Calculated properties

[r2SCAN] orthorhombic RhW2B2 in Cmmm, #65: calculated band gap = 0.00 eV
[r2SCAN] orthorhombic MoHfAs in Pnma, #62: net magnetic moment = 0.00 μB/atom
[r2SCAN+rVV10] trigonal UNi2O6 in P312, #149: density = 7.90 g/cm³, cohesive energy = 5.68 eV/atom
[r2SCAN] orthorhombic Co4Fe7Si5 in Amm2, #38: net magnetic moment = 1.00 μB/atom
[r2SCAN+U] monoclinic VMgLa2O6 in P21/c, #14: density = 6.18 g/cm³, energy above competing phases = 28 meV/atom
[r2SCAN] rhombohedral Bi2MgCs4 in R-3m, #166: calculated band gap = 0.63 eV
[r2SCAN+rVV10] CeOBr in P63/mmc: calculated band gap = 0.63 eV
[r2SCAN+U] monoclinic Mn2F5 in C2, #5: volume = 12.5 Å³/atom